Calculated properties

PBE run on CaCu5-type YNi₅ finished: bulk modulus = 150 GPa
r2SCAN+U run on AgFe₂OF₅ in #38 finished: E_form = -2.12 eV atom⁻¹
DD-r2SCANH run on magnesium hexafluorosilicate in #148 finished: energy by which the lowest direct gap exceeds the band gap with the DD-r2SCANH functional = 0.00 eV
r2SCAN+rVV10 run on NaPd₄P₂ in #129 finished: magnetization M = 0.00 Bohr magnetons per atom
r2SCAN run on TaSbO₄ in #15 finished: crystal density = 7.41 g/cm3, E_hull (compound itself excluded from the hull) = 6 meV/atom, cohesive energy (E_coh) = 6.06 eV atom⁻¹ [observed: TaSbO4 (stibiotantalite, Pna21): density = 7.5 g/cm³ (single crystal, specific gravity)]
r2SCAN+U run on CsCrF₆ in #166 finished: average volume per atom = 17.5 Å³/atom
PBE run on Fe₃Co₄Be in #229 finished: crystal density = 7.86 g/cm3, E_hull (compound itself excluded from the hull) = 28 meV/atom, cohesive energy (E_coh) = 4.91 eV atom⁻¹, total density of states (TDOS) at E_F = 0.33 per eV per atom
PBE run on CsAgSe in #194 finished: crystal density = 5.27 g/cm3, E_hull (compound itself excluded from the hull) = 13 meV/atom, cohesive energy (E_coh) = 2.65 eV atom⁻¹
HSE06 run on ferroelectric lithium tantalate in #161 finished: calculated smallest valence-to-conduction band separation at the same k-point = 5.44 eV, crystal density = 7.45 g/cm3, E_hull (compound itself excluded from the hull) = -38 meV/atom [observed: smallest direct gap = 4.9 eV (298 K), density = 7.5 g/cm³ (single crystal)]
r2SCAN run on BaRhO3 in R-3c finished: magnetization M = 0.20 Bohr magnetons per atom
r2SCAN run on Na2BiAsO6 in R-3 finished: magnetization M = 0.00 Bohr magnetons per atom
r2SCAN+U run on α-quartz silica in #154 finished: E_form = -3.12 eV atom⁻¹ [observed: formation enthalpy = -910.94 kJ/mol (alpha quartz)]